Computed values

A15 Nb3Ga (Pm-3n); DFT (PBEsol); density of states N(E) averaged over approximately EF ± 0.4 eV 1.294 states/eV per atom
C54 TiSi2 (Fddd), Nb substituting for Ti, 12.5% Nb; DFT (PBEsol); density of states N(E) averaged over approximately EF ± 0.4 eV 0.312 states/eV per atom
Sn4Si4C5Ge3 (Pm), neutral Si vacancy (site 2 of 4), 32-atom cell; r2SCAN meta-GGA; density of states N(E) averaged over approximately EF ± 0.4 eV 0.150 states/eV per atom
ordered MgAl0.5In0.5 (P2/m, monoclinic); r2SCAN meta-GGA; density of states N(E) averaged over approximately EF ± 0.4 eV 0.377 states/eV per atom
NbWS3Se (P3m1, trigonal), point defect Sb_W, 1/4 substitution; PBE+D3(BJ) (remark: doubtful); density of states N(E) averaged over approximately EF ± 0.4 eV 0.508 states/eV per atom
SnSi3C2Ge2 (R3m, rhombohedral); GFN1-xTB (tight binding); density of states N(E) averaged over approximately EF ± 0.4 eV 0.136 states/eV per atom
MnAsO3 (R3m, rhombohedral); WC; density of states N(E) averaged over approximately EF ± 0.4 eV 0.149 states/eV per atom; spin polarization near EF 96.71 %; largest atomic spin magnetic moment 3.249 μB
Hf2Ti2C3N (R3m, rhombohedral); DFT (PBEsol); density of states N(E) averaged over approximately EF ± 0.4 eV 0.194 states/eV per atom
B1 VC, point defect Ti_V, doped with 25% titanium; DFT (PBEsol); density of states N(E) averaged over approximately EF ± 0.4 eV 0.480 states/eV per atom
Zr3Fe4Sb2 (P31m, trigonal); DFT (PBEsol); density of states N(E) averaged over approximately EF ± 0.4 eV 0.913 states/eV per atom
ordered Ba0.5Sr0.5Si2 (P-3m1, trigonal), point defect Bi_Si (site 1 of 2), 1/16 substitution; DFT (PBE); density of states N(E) averaged over approximately EF ± 0.4 eV 0.278 states/eV per atom
Heusler Co2MnGa (Fm-3m), neutral Ga-on-Co antisite, 32-atom cell; DFT (PBEsol); density of states N(E) averaged over approximately EF ± 0.4 eV 0.627 states/eV per atom; spin polarization near EF 42.71 %; cell spin magnetic moment 33.75 μB; largest atomic spin magnetic moment 2.773 μB
SnGe3 (P3m1), P substituting for Sn (next to 1 Ge and 3 Sn), 16.7% P; DFT-LDA; density of states N(E) averaged over approximately EF ± 0.4 eV 0.172 states/eV per atom
rammelsbergite (NiAs2) (Pnnm, orthorhombic), point defect Cu_Ni, 1/8 substitution; r2SCAN meta-GGA; density of states N(E) averaged over approximately EF ± 0.4 eV 0.363 states/eV per atom
LuThAl6 (P-6m2, hexagonal); r²SCAN+SOC; density of states N(E) averaged over approximately EF ± 0.4 eV 0.284 states/eV per atom
SrZn3Cu2 (P6/mmm); DFT-LDA; density of states N(E) averaged over approximately EF ± 0.4 eV 0.474 states/eV per atom
V2AlO4 (I41/amd, tetragonal), neutral point defect Al_V, 28-atom supercell; DFT (PBEsol) (remark: doubtful); density of states N(E) averaged over approximately EF ± 0.4 eV 0.324 states/eV per atom; spin polarization near EF 2.76 %
CaCuP (P63/mmc, hexagonal), neutral point defect Cu_P, 24-atom supercell; WC; density of states N(E) averaged over approximately EF ± 0.4 eV 0.241 states/eV per atom
rutile CrO2 (P42/mnm, tetragonal); SCAN; density of states N(E) averaged over approximately EF ± 0.4 eV 0.232 states/eV per atom; spin polarization near EF 99.98 %; largest atomic spin magnetic moment 2.253 μB
TaRu (R-3m, rhombohedral), point defect Nb_Ta, 1/16 substitution; DFT (PBEsol); density of states N(E) averaged over approximately EF ± 0.4 eV 1.106 states/eV per atom
MnB2 (P6/mmm, hexagonal), point defect O_B, 1/16 substitution; DFT (PBEsol); density of states N(E) averaged over approximately EF ± 0.4 eV 0.373 states/eV per atom; cell spin magnetic moment 0.010 μB; largest atomic spin magnetic moment 2.102 μB
Zr2WTiSe8 (P2/m); vdW-DF-cx; density of states N(E) averaged over approximately EF ± 0.4 eV 0.477 states/eV per atom
ScRh3B (Pm-3m, cubic); r2SCAN meta-GGA; density of states N(E) averaged over approximately EF ± 0.4 eV 0.506 states/eV per atom
Ti3Nb3Al2C4 (P3m1, trigonal); DFT (PBEsol); density of states N(E) averaged over approximately EF ± 0.4 eV 0.324 states/eV per atom
HfZr3TiN5 (R3m, rhombohedral); DFT (PBEsol); density of states N(E) averaged over approximately EF ± 0.4 eV 0.315 states/eV per atom
Pt6NiIrSi8 (Cm, monoclinic); DFT-LDA; density of states N(E) averaged over approximately EF ± 0.4 eV 0.253 states/eV per atom
Sr2RuFeO6 (Fm-3m, cubic), point defect N_O, doped with 16.7% nitrogen; DFT (PBE) (remark: not the ground state; doubtful); density of states N(E) averaged over approximately EF ± 0.4 eV 0.454 states/eV per atom; cell spin magnetic moment 3.024 μB
NiGaS2Cl2, 2D form; DFT (PBEsol); density of states N(E) averaged over approximately EF ± 0.4 eV 0.393 states/eV per atom; spin polarization near EF 5.41 %; largest atomic spin magnetic moment 0.052 μB
ZrTaMo2Si8 (C222); r2SCAN meta-GGA; density of states N(E) averaged over approximately EF ± 0.4 eV 0.311 states/eV per atom
ordered WGe0.25Si1.75 (Amm2, orthorhombic); rSCAN; density of states N(E) averaged over approximately EF ± 0.4 eV 0.111 states/eV per atom
MgAg (R-3m, rhombohedral); r²SCAN+rVV10; density of states N(E) averaged over approximately EF ± 0.4 eV 0.282 states/eV per atom
TiBiRu2O6 (R3); optB88-vdW (remark: doubtful); density of states N(E) averaged over approximately EF ± 0.4 eV 0.430 states/eV per atom; spin polarization near EF -42.54 %